Calculated properties

Q: What does PBE give for TiC/AlN (14 ML)/GaN at +0% strain with In in channel layer 3 (remark: planes in order from the GaN)?
A: The carrier density per unit area is 20.4 10¹²/cm², the mean height of the potential barrier is 2.19 eV, the smallest buckling of any nitride plane is 0.58 Å, the depth of the two-dimensional electron gas is 5.86 Å and the intersubband spacing is 0.947 eV.

Q: What does DFT-PBEsol give for NbN/7 ML AlN/GaN at −2.4% strain with In in channel plane 2 (remark: planes in order from the GaN)?
A: The carrier density per unit area is 17.6 10¹²/cm², the mean height of the potential barrier is 1.78 eV, the smallest buckling of any nitride plane is 0.60 Å, the depth of the two-dimensional electron gas is 3.62 Å and the intersubband spacing is 1.06 eV.

Q: What does PBE give for NbC on nitride planes Al·Al·Al·Al·Al·Al·Al·Al·Al·Al·Al·Al·Al·Ga on GaN at −0.7% strain, In in channel plane 4 (remark: planes in order from the GaN)?
A: The carrier density per unit area is 21.8 10¹²/cm², the mean height of the potential barrier is 2.10 eV, the smallest buckling of any nitride plane is 0.59 Å, the depth of the two-dimensional electron gas is 7.97 Å and the intersubband spacing is 1.05 eV.